DFT results

With r2SCAN, we obtain for Ta2O5 (space group Pbam) a modulus of rigidity of 22.1 GPa, a Young's modulus E of 50.1 GPa, a Poisson ratio of 0.13, a crystallographic density D_x of 6.06 g/cm^3, a hydrostatic bulk modulus of 21.4 GPa and a universal anisotropy of 10. Experiment gives Ta2O5 (phase not stated) a shear modulus of 58 GPa (effective C44 of textured sputtered film, surface acoustic waves), a Young's modulus of 116 GPa (film, ion-beam sputtered, 150 nm on fused silica, nanoindentation continuous stiffness) and a Poisson's ratio of 0.29 (film). Experiment gives Ta2O5 (α, tetragonal) a density of 8.37 g/cm³.

With r2SCAN, we obtain for Y3MgAl (space group Cmcm) an elastic stiffness C44 of 57.6 GPa, an elastic stiffness C55 of 24.4 GPa and an elastic stiffness C66 of 56.9 GPa.

Calculations on Ra2LuO3Cl (space group P4/nmm) with r2SCAN yield a V/N of 21 Å³ per atom.

Calculations on TcYSr2O6 (space group P2_1/c) with r2SCAN yield a calculated minimum direct band gap of 0.08 eV.

Calculations on A15 IrCr3 with r2SCAN yield a per-atom electron population of the occupied Cr(3d) states of 5.1, an occupied Cr 3d band center relative to the Fermi level of -2.15 eV, a per-atom electron population of the occupied Ir(5d) states of 7.9 and an occupied Ir 5d band center relative to the Fermi level of -3.54 eV.

Calculations on FeKCsBr4 (space group P-1) with r2SCAN+U+rVV10 yield a hole eff. mass (b direction) of 17 m_0 and a valence-band hole effective mass at an angle of 7° to a of 36 m_0.

With r2SCAN+rVV10, we obtain for Y2TeSe (space group R3m) a lightness (L*) of 68, an a* of 17, a color parameter b* of 26 and a CIE 1976 a,b chroma of 31.

With r2SCAN, we obtain for NiCe2Se4 (space group P2_1/m) a Ni–Se nearest-neighbor distance of 2.30 Å and a Ce–Se nearest-neighbor distance of 2.96 Å.

With r2SCAN, we obtain for Ru4Nb3Ti (space group P4/mmm) an electronic density of states at the Fermi level N(E_F) of 0.66 per eV per atom.

With r2SCAN, we obtain for AuScGe (space group F-43m) a calculated energy band gap of 0.4 eV.

Calculations on ZnAu2La3 (space group P4/mmm) with r2SCAN yield a modulus of rigidity of 22.6 GPa, a Young's modulus E of 60.6 GPa, a Poisson ratio of 0.34, a crystallographic density D_x of 9.09 g/cm^3, a hydrostatic bulk modulus of 62.1 GPa and a universal anisotropy of 0.06.

Calculations on Y2Ga2Sn (space group Cmmm) with r2SCAN yield a V/N of 23 Å³ per atom.